According to rMS-RPBEl, neutral hydrogen in an interstitial position in orthorhombic CuSbSnS₄ [Imma] (28-atom cell, from the pure elements) (remark: doubtful: it includes the strain energy of another functional's geometry) has a formation energy E_f of 0.61 eV.

According to MACE-MPA-0 (machine-learned potential), tetragonal FeCoRu₂Ga₄ [I4mm] has a max. Γ phonon freq. (computed cell) of 235.8 cm^-1 and a ΔH_mix relative to FeCo₃Ga₄ (P4/mmm) and FeRu₃Ga₄ (P4/mmm) of 6.116 meV per atom.

According to BEEF-vdW, neutral hydrogen in an interstitial position in orthorhombic Ta₂NbMoB₄ [Amm2] (24-atom cell) has a density of states within about 0.4 eV of the Fermi energy of 0.328 states/eV per atom.

According to PBEsol, orthorhombic Co₃NiCu₄ [Fmm2] has an E_f of 0.15 eV/atom.